First-principles data

According to PBE0-D3(BJ)/SMD//B3LYP-D4, the aqueous cleavage of the Si-N bond of Si(CH3)2(NH2)-NHSiH3 (a cluster model of SiCN) by H2PO4⁻ (3 further explicit waters, etchant at 1 mol/L, associative path) (remark: this method missed its lab check; ωB97M-V's Si-N barriers are far below those from measured etch rates) has a Gibbs free energy of activation ΔG‡ at 25 °C for the greatest climb from the reactants or any previously reached minimum of 43.9 kJ mol⁻¹ and a decadic logarithm of the Eyring–Polanyi rate per bond in s⁻¹ at 25 °C with etchant at 1 mol dm⁻³ of 5.1.
According to r2SCAN+rVV10 on r2SCAN geometries, one impact of a neutral 50 eV Ar atom on Si(100)-(2×1), with one H on each dimer atom (incident at 55° from the normal, on a line that passes 1.74 Å from H 1.4 Å above the top and 0.54 Å from H 1.4 Å above the top, slab at 0 K, at the moment of the greatest force on the projectile) (remark: not checked against measurements; one trajectory, not a mean) has an E_pot − E_pot(slab at rest, projectile at ∞) of 11.20 eV.
At the PBEsol level, interstitial P in zinc-blende AlAs (space group F-43m) (charge -1) (remark: from a small supercell, whose images affect the defect strongly) shows a distance between P and its 2nd closest neighboring As atom of 3.07 Å and a P–As stretching force constant for the 2nd nearest As atom of 1.2 eV/Å².
According to r2SCAN+rVV10 on rescaled r2SCAN geometries, interstitial O in HfB2 (space group P6/mmm) (under 1 bar of O2, if no compound forms) (remark: not checked against measurements) has a log₁₀ ceq (dissolved O atoms per host atom, T = 100 °C) of -29.6, a log₁₀ ceq (dissolved O atoms per host atom, T = 400 °C) of -18.6 and a log₁₀ ceq (dissolved O atoms per host atom, T = 800 °C) of -13.5.
According to r2SCAN on r2SCAN+rVV10 geometries, the reaction Si-CH3 + CH3OH → Si-OCH3 + CH4 of one molecule with one Si-CH3 bond in organosilicate glass (SiCOH) with CH3/Si = 1/3 (Si30C10O55H30 model) (single typical bond, r = 1.83 Å, target Si (O 1.61, O 1.62, O 1.64, C 1.83 Å), departing C (3 H, 1 Si, at 110°, 111°, 112° to the bond)) (remark: not checked against measurements; the glass is a bond-switching model) has an energy of the pre-reaction complex relative to the gas-phase molecule and the bare glass of 0.12 eV.
According to LAK with a full core hole on r2SCAN geometries, an O atom (neighbours Ga at 1.83 Å (which has 4 O), In at 2.07 Å (6 O), In at 2.19 Å (5 O)) in amorphous multicomponent oxide with In, Ga and Zn cations in a mole ratio of 2:3:1 (quenched sample no. 6, free of defects, convolved with a 1 eV broadening function, energies calibrated on the observed peak of ZnO) (remark: such values missed their lab check; a learned potential made the glass) has an O K-edge XANES onset energy at σ = 0.25 Mb of 531.63 eV, a normalized first moment of the O K-edge XAS spectrum over 528–548 eV of 538.58 eV, a X-ray absorption peak energy Ep (O K edge, 1st of 4 peaks) of 534.6 eV, a position of the 2nd of 4 oxygen K-edge absorption peaks of 538.6 eV, a hν at O K-edge XAS peak 3 of 4 of 541.4 eV and an O K-edge XAS peak position (4th of 4 peaks) of 544.3 eV.
According to HSE06 ΔSCF, an O atom (bonded to 1 Ga at 1.83 Å, 1 Al at 1.84 Å and 1 Cu at 1.91 Å; bonded to the added Cu; 0.7 Å into the amorphous InGaZnO4 from the interface) at Cu on Ga's site with added H (charge 0; spin moment 1 μB; 1.5 Å into the amorphous InGaZnO4 from the interface) in a stack of amorphous Al2O3 film on amorphous InGaZnO4 (remark: atoms' shifts narrowly missed their lab check; one small model of the interface; the mean of any spin-split line; includes a wider rearrangement of the stack) has an O 1s core-level shift relative to the same atom in the defect-free structure of 0.53 eV.
According to HSE06, the boron–calcium complex (B(Ga)–Ca(Ga)) in wurtzite GaN (charge 0, spin 1/2, about Cs symmetry, nucleus: Ga with 4 N at 1.88 to 1.96 Å, 1.96 Å from the atom with the most spin, mean of 2 alike) (remark: the isotropic part lacks core polarization) has a ⁶⁹Ga principal hyperfine coupling constant (smallest in magnitude) of -95.1 MHz, an intermediate-magnitude principal value of the ⁶⁹Ga hyperfine tensor of -96.4 MHz and a gallium-69 hyperfine parameter along the principal axis of strongest coupling of -98.5 MHz.
According to HSE06, F interstitial in an Ru(0001)/amorphous Al2O3/Ru(0001) stack (in the electrode, 3.5 Å from interface 2, 10.5×10¹³ cm⁻²) (remark: one site in one model; run without spin; not checked against measurements) has an E^f at EF of the metal electrode, vs. F2 molecules of 2.94 eV.
At the optB88-vdW//rev-vdW-DF2 level, the SiHCl3* → SiCl3* + H* step on Si-terminated Mo3Si(110) at a CO precoverage of 3.0 nm⁻² (1.35 nm² surface supercell) (remark: the same calculation in rev-vdW-DF2 missed its lab check on clean surfaces' barriers; the clean surface's value is doubtful) shows an ETS(covered) − ETS(clean), both relative to the gas phase of 0.02 eV.
At the DD-r2SCAN level, a chromium-on-aluminum substitution in w-AlN (net magnetization 4 μB (q = -1), 5 μB (q = -2)) shows a mass-weighted displacement ΔQ between charge states -1 and -2 of 1.54 amu^½ Å and a max. atomic displacement, -1/-2 of 0.22 Å.
According to PBEsol on r2SCAN geometries, Cr in solid solution in Ni3Si (space group Pm-3m, no. 221) (Δμi ≤ 0 and vacancy E_f ≥ 0 as the only bounds on the rich limits, no limits from other compounds) (remark: not checked against measurements) has an equilibrium Ea for interstitial diffusion from the ground-state site, Ni-rich of 4.84 eV and an equilibrium Ea for interstitial diffusion from the ground-state site, Si-rich of 4.81 eV.
At the HISS level, H interstitial near the o-HfO2(100)/a-SiO2 interface (on the a-SiO2 side, 6.4 Å from interface 1, bonds: 1 O at charge +1, 1 Si at charge -1) (remark: one site in one model; the H stays a proton, with its electrons on the stack's own atoms; its depth differs with its charge; the same calculation in HSE06 missed its lab check) shows an effective U for charge state 0 of -0.95 eV.
At the HSE06 level, the calcium–hydrogen complex (Ca(Ga)–H(i)) in beta-Ga2O3 (space group C2/m, no. 12) (most stable configuration of each charge state) (remark: not checked against measurements) shows a minimum principal component of the elastic dipole tensor for q = 0 (positive = expansive) of 9.9 eV, a second-largest principal component of the elastic dipole tensor for charge state 0 (positive if the defect expands the lattice) of 16.9 eV and a highest principal component of the elastic dipole tensor, P_max (charge state 0, positive for expansion of the host) of 17.6 eV.
According to RPBE on r2SCAN geometries, Pt migration by the vacancy mechanism in MoC (space group P-6m2) (on C's site, paired with a vacancy of C) (remark: not checked against measurements; an upper bound; activation energies built on it missed their lab check) has an Em in the (001) plane of 2.98 eV, an upper bound on the barrier to 3D long-range migration, Em of 4.04 eV and an E_saddle,max (solute hops) − E_min (solute–vacancy pair) of 1.57 eV.
At the LAK on r2SCAN geometries level, an O atom (bonded to 2 In and 2 Zn at 2.04 to 2.21 Å) in amorphous indium zinc oxide with an atomic In:Zn ratio of 1:1 (quenched structure 7, no defects) (remark: such values missed their lab check; a learned potential made the glass) shows a C_Q(¹⁷O) of -3.27 MHz.
According to HSE06, Zn on Zr's site in monoclinic ZrO2 (space group P21/c) (charge -1, spin 1/2, about C1 symmetry, nucleus: Zr with 7 O at 2.08 to 2.20 Å, 2.08 Å from the atom with the most spin) (remark: this charge is never the stable one; the isotropic part is numerically unsure by about 3 MHz; the isotropic part lacks core polarization) has an isotropic hyperfine parameter a for zirconium-91 of 13.4 MHz.
According to r2SCAN+rVV10, the reaction La-O + H2S → La-SH + H-O of one molecule with one La-O bond in amorphous La2Si2O7 network (at one 2.41 Å bond picked for a low transition state, with the attacked La bonded to 7 O, and the leaving O to 1 Si and 2 La at angles of 97° and 121° to the bond, with the molecule beside it, before it reacts) (remark: a learned potential made the glass; other bonds change too) has a net charge on the attacked La by Bader partitioning of 2.23 e, a Bader charge on the leaving O atom of -1.55 e, a Bader charge on the S atom of the molecule of -0.08 e and a Bader charge on the transferred H atom of 0.02 e.
At the HSE06 level, Mg/Nb co-substituted HfO2 (monoclinic, P21/c) with cation fractions of 3.12% and 6.25%, respectively (zero pressure, one Hf29Nb2MgO64 SQS) shows a one third of the trace of the static dielectric tensor at fixed strain of 18.0, a minimum principal static dielectric constant (clamped, constant strain) of 15.0, an intermediate principal static dielectric constant at constant strain of 18.7 and a greatest principal value of the static relative permittivity tensor at zero strain change of 20.4.
According to LAK on r2SCAN geometries, an O atom (bonded to 1 Ga and 3 Zn; 3.17 Å from the defect) at an O vacancy holding two H (charge 0; as two H on metals; the missing O was bonded to 1 Ga and 2 Zn; nearest metals Ga at 1.8 Å, Zn at 2.0 Å, Zn at 2.1 Å, Zn at 2.8 Å and Zn at 3.7 Å) in amorphous gallium zinc oxide with an atomic Ga:Zn ratio of 1:1 (remark: such values missed their lab check; a learned potential made the glass) has a C_Q(¹⁷O) of -2.57 MHz.
At the r2SCAN level, fluorine diffusing interstitially in Nb2N (space group P-31m, no. 162) (highest-energy transition state of (001) in-plane migration, F with 4 Nb and 2 N neighbors) shows a minimum F-Nb distance of 2.12 Å, a minimum F-N distance of 2.62 Å, a distance from F to the nearest ideal Nb lattice site of 1.72 Å and a site-to-site distance d for the F jump of 1.75 Å.
At the PBEsol on r2SCAN geometries level, iridium diffusing by the vacancy mechanism in Ti5Si3 (space group P6_3/mcm, no. 193) (substitutional on the Ti site, paired with V_Ti) (remark: not checked against measurements) shows a binding energy of the solute–vacancy pair (positive values mean binding) of 0.36 eV.
According to TASK on r2SCAN+rVV10 geometries, hexagonal WSe2 (2H, P63/mmc) with 6.25% Cl occupancy of the Se site (2.0×10²¹ Cl atoms/cm³) (periodically doped bulk layered solid, neutral dopants, cell held at the pristine r2SCAN+rVV10 size and shape, no spin-orbit interaction) (remark: not checked against measurements) has a ΔEV on doping (host-core aligned) of -0.075 eV, a Bloch spectral weight of the VB edge of 96 %, a percentage contribution of chlorine to the valence band maximum (VBM) of 0.5 %, an exchange splitting of the valence band maximum (minority minus majority spin) of 0.047 eV, a conduction-band shift ΔEc relative to the undoped crystal, aligned at the host cores of -0.112 eV and a Bloch spectral weight of the CB edge of 75 %.
At the HSE06 level, a niobium-on-silicon substitution in zinc-blende SiGe (space group F-43m, no. 216) (alloy with ordered site occupancies, energetically preferred defect structure taken separately for each charge) (remark: not checked against measurements) shows a (0/-1) defect level above the top of the valence band of 0.45 eV, a pressure derivative of the (0/-1) level position above the valence-band maximum of 4 meV/GPa and a linear pressure coefficient of E_CBM − ε(0/-1) of -22 meV/GPa.